Computed values

amorphous InGaZnO4 with a low mass density of 5.24 g cm⁻³, Ga atom (bonded to 4 O at 1.82 to 1.88 Å), non-defective cell, melt-quench realization 4; LAK on r²SCAN geometries (remark: such values missed their lab check; a learned potential made the glass); ⁷¹Ga QCC (C_Q) 14.6 MHz